Simulation summary

At the DFT-r2SCAN level, IrAl3 (P63/mmc) (Na3As-type crystal, [2-1-10] shear loading on (01-10), cell otherwise free to relax) (remark: not checked against measurements; the crystal gives way abruptly) shows an engineering shear strain at the peak stress of 21.9 %.